Computed values

Compound, Theory, Remark, log10 K_assoc at T = 25 °C, Standard reaction Gibbs energy at 25 °C [kJ/mol]
the aqueous equilibrium [TiF4(H2O)2]⁻ + F⁻ ⇌ [TiF5(H2O)]²⁻ + H2O, ωB97M-V/SMD//B3LYP-D4 with 12 explicit outer waters, this method missed its lab check; the method's mean absolute error on like measurements is 1.8 log units, -1.4, 8.0